Simulation summary

[DFT-LDA] Y3Zn2Al7 in R-3m, no. 166, neutral Al-on-Zn antisite defect, 48-atom cell, from the pure elements (remark: doubtful: it includes the strain energy of another functional's geometry): formation energy = 0.31 eV
[SevenNet-l3i5 (machine-learned potential)] LaPdGaN in P4/nmm, no. 129, neutral Ga monovacancy, 32-atom cell, from the pure elements: formation energy = 1.54 eV
[HSE] RbK3Na2As2 in P3m1, neutral Na-on-K antisite (next to 4 As, 4 K and 3 Na), 32-atom cell, from the pure elements (remark: doubtful: it includes the strain energy of another functional's geometry): formation energy = 0.04 eV
[r²SCAN] CmPd3 in Pm-3m, no. 221, neutral Pd substituting for Cm, 32-atom cell, Cm-rich: formation energy = 5.24 eV
[HSE] HfIr4Al3 in P4/mmm, no. 123, neutral Ir monovacancy, 32-atom cell, from the pure elements (remark: doubtful: it includes the strain energy of another functional's geometry): formation energy = 2.34 eV
[PET-OMAD-S (machine-learned potential)] PbSnSTe in P-1, no. 2, neutral S-on-Sn antisite defect, 32-atom cell, from the pure elements: formation energy = 1.73 eV
[revTPSS] Pb7SnS4Se4 in P2/m, no. 10, neutral Se monovacancy, 32-atom cell, from the pure elements (remark: doubtful): formation energy = 2.23 eV
[r2SCAN+SOC] YCu4P2 in P42/mnm, no. 136, neutral P-on-Cu antisite defect, 28-atom cell, from the pure elements (remark: doubtful: it includes the strain energy of another functional's geometry): formation energy = 1.56 eV